DFT results

| Compound | System | Theory | Remark | Log10 of the uptake rate on TiN(100) over that on SiO2 (150 °C) | Log10 of the uptake rate on TiN(100) over that on SiO2 (250 °C) |
|---|---|---|---|---|---|
| clean TiN(100) vs. a-SiO₂ with 4.1 OH/nm² | initial uptake of bis(N,N'-diisopropylacetamidinato)manganese with no inhibitor, p_precursor = 10 Pa | transition-state theory on r2SCAN+rVV10 (no better than guessing on published processes) | this method missed its lab check on sticking probabilities; first steps on ideal surfaces, not a film's selectivity; one patch of a glass that a learned potential made; the slab has a lower form; this approach missed its lab check on selectivity; uptake on SiO2 may be too high; uptake on TiN(100) may be too high | 0.0 | 0.0 |